Within r²SCAN+rVV10//rev-vdW-DF2, atomic H on O-precovered Ru(10-15) (13.3 O/nm²) (slab cell with a surface area of 1.35 nm²) (remark: the same calculation in rev-vdW-DF2 missed its lab check on clean surfaces; the layer rearranges into a higher form than its reference, and a lower one may exist; the search may have missed a lower arrangement of the layer) is found to have a formation energy (against H2(g)) of 0.17 eV and a change in adsorption energy from the clean surface (positive if weaker) of 0.92 eV. Within RPBE//rev-vdW-DF2, CCHC(ads) on N-precovered Rh(111) with an N areal density of 4.0 × 10^14 cm⁻² (slab cell with a surface area of 1.01 nm²) (remark: the same calculation in rev-vdW-DF2 missed its lab check on clean surfaces) is found to have a formation energy (against CH4(g) and H2(g)) of 5.39 eV and a change in adsorption energy from the clean surface (positive if weaker) of 0.49 eV.